TiIr2Ga [I4/mmm], (100) surface, 8.1 Å film; optPBE-vdW; work function: 4.65 eV
TiCo3Ni5 [Imm2]; PBEsol; mean distance from Co to its 12 nearest neighbours: 2.476 Å